DFT results

Crystal, Space group, Case, Method, Result
monoclinic ScSbSe2Te, "Cm, monoclinic", "two-dimensional structure, 2 ML", r²SCAN+D3(BJ), mean nearest-neighbour distance 2.754 Å; vertical height h between the lowest and highest atoms 16.68 Å; mean layer spacing 9.872 Å
CaMgIn, Pnma, "(001) surface, 8.7 Å film", r²SCAN, mean nearest-neighbour distance 3.035 Å; z_max − z_min of the slab's atomic positions 7.172 Å; minimum interatomic distance 2.901 Å
monoclinic GaAl2AsSb2, "Cm, monoclinic", "(010) surface, 8.5-Å-thick slab", HSE, mean nearest-neighbour distance 2.514 Å; z_max − z_min of the slab's atomic positions 7.048 Å; minimum interatomic distance 2.425 Å
monoclinic La3Ni4Ga2, "C2/m, monoclinic", "(010) surface, 6.3-Å-thick slab", r²SCAN, mean nearest-neighbour distance 2.500 Å; z_max − z_min of the slab's atomic positions 5.443 Å; minimum interatomic distance 2.365 Å
rhombohedral YInSe3, "R3m, rhombohedral", "two-dimensional structure, 1L nanosheet", r²SCAN+D3(BJ), mean nearest-neighbour distance 2.630 Å; vertical height h between the lowest and highest atoms 6.752 Å; a-axis length 4.143 Å
LiZnPO4, I-4, "(100) surface, 9.5 Å film", HSE, mean nearest-neighbour distance 1.637 Å; z_max − z_min of the slab's atomic positions 8.896 Å; minimum interatomic distance 1.487 Å
TaNbCrRu, P4mm, "(110) surface, 4.4 Å film", r²SCAN, mean nearest-neighbour distance 2.565 Å; z_max − z_min of the slab's atomic positions 2.350 Å; minimum interatomic distance 2.550 Å
monoclinic ordered SnSe1.5Te0.5, "Pm, monoclinic", "two-dimensional structure, 2 ML", HSE06+D3, mean nearest-neighbour distance 2.734 Å; vertical height h between the lowest and highest atoms 9.818 Å; mean layer spacing 6.473 Å
orthorhombic In3Al2P4As, "Imm2, orthorhombic", "(010) surface, 6.1-Å-thick slab", GGA-PBEsol, mean nearest-neighbour distance 2.452 Å; z_max − z_min of the slab's atomic positions 4.624 Å; minimum interatomic distance 2.358 Å
orthorhombic LaCo2Ga5, "Immm, orthorhombic", "(010) surface, 13.7-Å-thick slab", r²SCAN, mean nearest-neighbour distance 2.422 Å; z_max − z_min of the slab's atomic positions 12.68 Å; minimum interatomic distance 2.254 Å
Ti4TaRu3Al2, P4mm, "(110) surface, 4.3 Å film", r²SCAN, mean nearest-neighbour distance 2.510 Å; z_max − z_min of the slab's atomic positions 3.191 Å; minimum interatomic distance 2.425 Å
YZrAs, P4/nmm, "(100) surface, 10.2 Å film", r²SCAN, mean nearest-neighbour distance 2.909 Å; z_max − z_min of the slab's atomic positions 8.459 Å; minimum interatomic distance 2.844 Å